clean (010) face of orthorhombic NiSi (Pnma, shortest axis b), surface Si atom (bonded to 4 Ni and Si, and to O of the adsorbate; level with the adsorbate-free surface's top heavy atom) beside intact adsorbed EtOH, 0.89 nm⁻² coverage | PBEsol ΔSCF on r²SCAN+rVV10 geometries (remark: its lab check passed, but had no case like this; the thin slab distorts; the surface is metastable, as it has a lower form) | binding energy of the Si 2p3/2 photoemission line (zero at the Fermi level, calibrated using one measured line) 100.18 eV | E_B(Si 2p3/2) − E_B(substrate Si 2p3/2) 0.41 eV
tetragonal hafnium silicate (space group I4_1/amd), vacant O site, charge -1, spin 1/2, about Cs symmetry, nucleus: Si with 3 O at 1.69 Å, 2.91 Å from the atom with the most spin | r²SCAN on HSE06 geometries (remark: this charge is never the stable one) | Voronoi spin population of the atom 0.091 electrons
diamond cubic silicon, complex formed by Se at a substitutional site and a vacancy, N↑ − N↓ equivalent to 2 μB at q = 0 and 1 μB at q = -1 | HSE06 + one-dimensional multiphonon theory (remark: the spin is unsure; such values missed their lab check badly, and real capture can be far faster) | electron capture cross section by direct multiphonon emission at 300 K for the defect in charge state 0 2.3e-15 cm² | electron capture cross section by direct multiphonon emission at 150 K for the defect in charge state 0 3.6e-15 cm² | electron capture cross section by direct multiphonon emission at 450 K for the defect in charge state 0 1.7e-15 cm² | direct multiphonon rate coefficient for electron capture at T = 300 K into the defect with initial charge q = 0 4.7e-08 cm³/s | E_σ for electron capture near 300 K, initial charge state q = 0 -0.02 eV
loss of one Cl atom from adsorbed MoCl2 to the Mo(110) surface, leaving MoCl* and Cl* | harmonic transition-state theory on optB88-vdW//rev-vdW-DF2 (remark: the same calculation in rev-vdW-DF2 missed its lab check on barriers) | log10 k_f(200 °C) in s⁻¹ 8.6 | log10 k_f(300 °C) in s⁻¹ 9.3 | log10 k_f(400 °C) in s⁻¹ 9.9 | log10 of the reverse rate coefficient in s⁻¹ per surface site at 300 °C, for unit coverages of the reacting species 9.9
a single Au adatom on TiN(111), with a full layer of O in the places of the next N | r²SCAN+rVV10 (remark: this method missed its lab check on metal adatoms; an idealized termination; one such structure, met by chance) | adsorption energy vs. the gas-phase atom in the incorporated or restructured geometry -1.914 eV
amorphous phase of In-Ga-Zn-O with 1:1:2 cation stoichiometry, O atom (neighbours Zn at 1.90 Å (which has 4 O), Zn at 1.91 Å (4 O), Zn at 1.97 Å (4 O); 3.0 Å from the defect) at an O vacancy holding one H (charge -1; as H on metal; the missing O was bonded to 2 Ga and 1 Zn; nearest metals Ga at 1.6 Å, Zn at 2.0 Å, In at 3.0 Å, Zn at 3.2 Å and Zn at 3.4 Å) | LAK on r²SCAN geometries (remark: such values missed their lab check; a learned potential made the glass; it may ionize in a larger cell; metals trap two of the electrons, and in HSE06 such forms are almost never as stable as charge +1; includes a lasting rearrangement of the glass) | C_Q (e²qQ/h) of ¹⁷O 4.46 MHz | asymmetry η_Q of the quadrupole coupling tensor 0.37
gaseous Mo(SiMe3)F5⁻, doublet, in loosely held pieces, anion of: pentafluoro(trimethylsilyl)molybdenum | ωB97X-D3(BJ) (remark: lacks the spin-orbit correction) | Hirshfeld charge on Mo 0.50 e | lowest Hirshfeld (stockholder) charge at any one fluorine centre -0.37 e | most positive fluorine Hirshfeld atomic charge -0.24 e | Mo Hirshfeld spin population 0.87 | min. Hirshfeld spin on one F atom 0.00 | maximum Hirshfeld atomic spin population for F 0.07
Hf2Si (space group I4/mcm), interstitial N | RPBE + defect scattering theory (remark: not checked against measurements) | direction-averaged residual resistivity per atomic percent in the dilute limit 61.7 μΩ cm per at.%
F + Mn system (two neutral atoms in free space), interaction energy as a fraction of the bare internuclear repulsion, lowest state identified | scalar-relativistic r²SCAN (remark: not checked against measurements) | screening function at r = 1.5 Å -0.00150
the reaction CHNH2* → NH2* + CH* on Al-terminated γ-TiAl(110) | optB88-vdW//rev-vdW-DF2 (remark: the same calculation in rev-vdW-DF2 missed its lab check) | forward barrier E_a,fwd, referenced to the adsorbed reactant 0.45 eV
Heusler AlHfNi2 (space group Fm-3m) | r2SCAN meta-GGA (remark: not checked against measurements) | A_FS (sum of spin-up and spin-down) 32.3 Å⁻² | average Fermi velocity 4.38 ×10⁵ m/s | density of states at the Fermi level 0.666 states/(eV atom)
cubic ruthenium aluminide (space group Pm-3m), Cr_Ru at the unstable stacking fault (USF) of the [001](110) slip system | r2SCAN meta-GGA (remark: not checked against measurements; this method probably overstates the magnetism; the straight path's top, though a path that relaxes sideways is lower) | segregation energy at the site closest to the fault plane (negative = bound) -0.019 eV | segregation energy at the lowest-energy site near the fault (negative = bound) -0.091 eV
monoclinic ordered Ga0.125Al0.875N (space group Cm), Mg-for-Al substitution, atomically ordered alloy, substitution at the 2a Wyckoff site, 4 neighbouring N atoms, average site–N distance 1.90 Å, atoms exchanged with the pure elements | rev-vdW-DF2 with HSE06 band edges (remark: not checked against measurements) | defect formation energy at mid-gap 1.84 eV | favoured charge state with the Fermi energy at the middle of the band gap -1 e
amorphous In-Ga-Zn oxide (In:Ga:Zn = 1:2:1), O atom (bonded to 1 In, 1 Ga and 2 Zn; 3.09 Å from the defect) at interstitial H (charge -1; as H on metal; nearest metals Ga at 1.6 Å, Zn at 2.1 Å, Ga at 2.7 Å, Ga at 3.1 Å and Ga at 3.2 Å) | r2SCAN meta-GGA (remark: not checked against measurements; a learned potential made the glass; usually not the lowest form at this charge; includes a lasting rearrangement of the glass; without the cell's charged background, about 0.2 eV higher per unit of positive charge; with the core hole its sign may differ) | O 1s BE shift (initial state only) vs. mean O BE of the defect-free film 0.10 eV | defect-induced initial-state shift in the O 1s binding energy of the same atom -0.01 eV
β-Si3N4(0001) with 6.0 OH and 6.0 NH per nm², reaction Ru(tmm)(CO)3 → Ru(tmm)(CO)2* + CO (Ru(tmm)(CO)3 = tricarbonyl(trimethylenemethane)ruthenium) at a full inhibitor layer of (dimethylamino)trimethylsilane (bound by SiMe3(NMe2) + H* → SiC3H9* + C2H7N; 2.0 per nm²), 1.50 nm² cell | rev-vdW-DF2//r²SCAN+rVV10 (remark: not checked against measurements; the slab has a lower form) | E(adsorbed products) − E(separated reactants) 2.34 eV | reaction energy between isolated reactants and isolated products 2.35 eV
HfO2:Sc (Pca2₁, 6.25% cation-site substitution, 1.56% of O sites vacant for charge balance), Hf30Sc2O63 SQS supercell, one configuration, matched to the polar phase's (001) plane at -3% biaxial strain, own lowest-energy orientation | r2SCAN meta-GGA (remark: not checked against measurements) | shortest pseudocubic lattice parameter 4.879 Å | intermediate pseudocubic lattice parameter 5.083 Å | largest of the three pseudocubic cell lengths 5.299 Å
loss of one H atom from adsorbed CH3C(O)NCH2 to the Ru(10-15) surface, leaving CH3C(O)NCH* and H* | RPBE//rev-vdW-DF2 | forward barrier E_a,fwd, referenced to the adsorbed reactant 0.72 eV | transition-state energy relative to the gas-phase reactant -1.38 eV
hexagonal osmium (space group P6_3/mmc), isolated [0001] wire in vacuum, 1 nm in diameter,, 24 atoms per period | r2SCAN meta-GGA (remark: not checked against measurements; magnetic here, unlike the bulk, perhaps spuriously) | energy per atom relative to the bulk crystal at 0 K 1.476 eV per atom | energy relative to bulk, normalised to the nominal surface area (T = 0 K) 4.20 J/m²
wurtzite-type Al0.75Y0.25N(0001) capacitor with Ta-terminated TaN(111) electrodes at zero bias, thickness 8 cation layers, zigzag-chain ordering of the minority cation, B1-TaN strained to the film's in-plane lattice, single domain, abrupt interfaces, P pointing from the first layer to the last | r²SCAN+rVV10 (remark: not checked against measurements; the electrode is strained by up to 7.8%; an electrode reconstructed) | layer-resolved density of states at E_F for cation layer 7 0.0027 per eV per cation | layer-resolved density of states at E_F for cation layer 8 0.0094 per eV per cation
dissociative electron attachment to gas-phase IrOF yielding IrO⁻ + F | r²SCAN-D4//ωB97X-D3(BJ) (remark: not checked against measurements) | reaction threshold energy from thermochemistry at 0 K 3.21 eV
first transition state in the aqueous cleavage of the Si-N bond of Si(NH2)F2-NHSiH3 (a cluster model of silicon nitride) by water, 3 further explicit waters, in pure water, associative path; at this point: Si-O forms | B3LYP-D4/C-PCM | internuclear distance of the scissile Si–N bond to the leaving group 1.701 Å | modulus of the imaginary frequency ω_i 114 cm^-1 | length of the partially formed Si-O bond 2.363 Å | angle between the incoming and leaving groups at the reaction center 84 degrees
gas-phase reaction C6H5NH2 + cyclo[OSiH2OSiH2OSiH2OSiH2] → C6H5NHSiH2OSiH2OSiH2OSiH2OH, second reactant: a molecular model of a siloxane ring of four Si; surface modeled: silica | PBE0-D3(BJ)//ωB97X-D3(BJ) (remark: not checked against measurements) | ΔH_rxn at 298 K 15.3 kJ mol⁻¹
amorphous Al2O3 film on amorphous InGaZnO4, O atom (bonded to 1 H at 0.97 Å, 1 Al at 1.94 Å, 1 Cu at 2.09 Å and 1 Ga at 2.10 Å; bonded to the added H and Cu; 0.7 Å into the amorphous InGaZnO4 from the interface) at Cu on Ga's site with added H (charge 0; spin moment 1 μB; 1.6 Å into the amorphous InGaZnO4 from the interface) in a stack | HSE06 ΔSCF (remark: atoms' shifts narrowly missed their lab check; one small model of the interface; the mean of any spin-split line) | O 1s binding energy shift relative to the average inside the defect-free amorphous InGaZnO4 1.36 eV
amorphous SiCN:H with a hydrogen content of 21 at.% (simulation cell Si46N32C26H28), reaction Si-N + HF → Si-F + H-N of one molecule with one Si-N bond, one reaction site picked for a low-lying product, bond length 1.79 Å, first shell of the attacked Si: 1 H and 3 N, of the leaving N: 3 Si at 89° and 120° to the bond | r²SCAN on r²SCAN+rVV10 geometries (remark: not checked against measurements; the glass is a bond-switching model; this glass's gap and easiest reactions may be those of defects) | pre-reactive complex energy relative to the separated reactants (free molecule and empty glass) -0.51 eV
reaction HF + SiF2(OH)2 → H2O + SiF3(OH) in aqueous solution, undissociated solutes at 1 mol L⁻¹ in pure water, no explicit solvent molecules | r²SCAN-D4/SMD//B3LYP-D4 (remark: checked against only a few measurements; the continuum hydrates HF too weakly) | ΔG at 25 °C -22.8 kJ mol⁻¹
cerium-doped ZrO2 in the polar Pca2_1 phase, Ce on 12.5% of cation sites, film orientation (111), biaxial strain -2%, alloy model: one Zr28Ce4O64 SQS, domain state: single, tensor axes: 1 = long axis, 3 = P direction from the fluorite reference | r2SCAN meta-GGA (remark: not checked against measurements) | piezoelectric coefficient e33 -2.05 C m⁻² | piezoelectric coefficient e31 -1.26 C m⁻² | piezoelectric coefficient e32 -1.93 C m⁻² | piezoelectric coefficient e15 -0.09 C m⁻² | piezoelectric coefficient e24 0.86 C m⁻²
gas-phase dissociation TaEtCl3 → TaCl3 + C2H5 | ωB97M-V//ωB97X-D3(BJ) (remark: not checked against measurements; a ground state's spin is unsure; spin-contaminated) | ΔE_diss(0 K) 2.65 eV
gaseous CFClI, name: chlorofluoroiodomethyl radical | ωB97X-D3(BJ) | zero point energy (ZPE) 0.216 eV
zinc-blende ZnSe (space group F-43m), F on Se's site | HSE06 hybrid DFT (remark: the host's gap may be too narrow; this method missed its lab check) | E(-1/+1) - E_VBM 2.09 eV | E_CBM - E(-1/+1) 0.33 eV
Mo + Ir system (two neutral atoms in free space), lowest-energy spin-unrestricted solution found | scalar-relativistic r²SCAN | expectation value of the S² operator with the atoms 0.8 Å apart 3.87 | expectation value of the S² operator with the atoms 0.9 Å apart 3.80 | expectation value of the S² operator with the atoms 1 Å apart 3.79 | expectation value of the S² operator with the atoms 1.1 Å apart 3.78 | expectation value of the S² operator with the atoms 1.2 Å apart 3.76 | expectation value of the S² operator with the atoms 1.3 Å apart 3.76
Si + Sb system (two neutral atoms in free space), lowest state found, head-on (180° c.m. scattering), c.m. energies | scalar-relativistic ωB97M-V (remark: not checked against measurements) | r_min(E = 1 eV) 1.815 Å | r_min(E = 3 eV) 1.733 Å | r_min(E = 10 eV) 1.566 Å | r_min(E = 30 eV) 1.333 Å | r_min(E = 100 eV) 1.036 Å | r_min(E = 300 eV) 0.796 Å
nitrogen-doped t-ZrO2 (P42/nmc), anion-site dopant fraction 3.12%, compensating oxygen-vacancy fraction 1.56% of O sites, lattice-matched to the (001) plane of the polar phase at +2% biaxial strain, in its own lowest-energy orientation, Zr32O61N2 supercell | r²SCAN+rVV10 (remark: the tetragonal cell is distorted, and is tetragonal only on average) | average Born effective charge of Zr 5.20 e | average Born effective charge of O -2.62 e | average Born effective charge of N -3.20 e